Computed values

With PET-OMat-S (machine-learned potential), we obtain for ordered Ga0.5In0.5As0.5Sb0.5 (space group Pmm2, No. 25) an energy of formation of -0.17 eV/atom.
Calculations on ordered Mo0.75W0.25S2 (space group Imm2, No. 44) with PET-OMat-S+D3(BJ) (machine-learned potential) yield an energy of formation of -1.00 eV/atom.
Calculations on defect chalcopyrite ZnGa2S4 with PET-OMAD-S+D3(BJ) (machine-learned potential) yield an energy of formation of -0.84 eV/atom.
With PBE+D3(BJ), we obtain for Mg2PCl (space group R3m, No. 160) an energy of formation of -0.85 eV/atom.
Calculations on GaInAsBi (space group Pmm2) with r2SCAN+D3(BJ) (remark: doubtful: it includes the strain energy of another functional's geometry) yield an energy of formation of -0.15 eV/atom.
Calculations on Mo2RuN3 (space group P-6m2, No. 187) with PET-OMat-S (machine-learned potential) yield an energy of formation of -0.06 eV/atom.
Calculations on ZrGe2O6 (space group C222, No. 21) with GGA-PBE (remark: doubtful: it includes the strain energy of another functional's geometry) yield an energy of formation of -2.08 eV/atom.
Calculations on AgSb2GaSe5 (space group P3m1, No. 156) with PET-OMat-S (machine-learned potential) (remark: doubtful: it includes the strain energy of another functional's geometry) yield an energy of formation of -0.24 eV/atom.
With MACE-MPA-0+D3(BJ) (machine-learned potential), we obtain for NaLaZr2O6 (space group Fm-3m, No. 225) an energy of formation of -3.22 eV/atom.
Calculations on Ge3N4 (space group I-43d) with TPSS (remark: doubtful: it includes the strain energy of another functional's geometry) yield an energy of formation of 0.08 eV/atom. In the lab, Ge3N4 (phase not stated) shows a formation enthalpy of -15.1 kcal/mol, or -0.0935 eV/atom (298 K).
With GGA-PBEsol, we obtain for ordered Cd0.5Zn0.5WO4 (space group P2, No. 3) an energy of formation of -1.94 eV/atom.
With optB88-vdW, we obtain for CoMn (space group Pmmn, No. 59) (remark: doubtful: it includes the strain energy of another functional's geometry) an energy of formation of 0.04 eV/atom.